Simulation summary

[DFT (PBEsol)] tantalum niobium molybdenum carbide Ta4NbMoC3 in P3m1: bulk modulus B = 267 GPa
[Stillinger-Weber (force field)] CdZnHg2STe3 in Amm2: bulk modulus B = 48 GPa
[PET-MAD-S 1.6 (machine-learned potential)] barium platinum boride BaPt3B2 in P6/mmm: bulk modulus B = 167 GPa
[PET-OMAD-S (machine-learned potential)] calcium beryllium phosphide CaBe2P2 in P-3m1: bulk modulus B = 85 GPa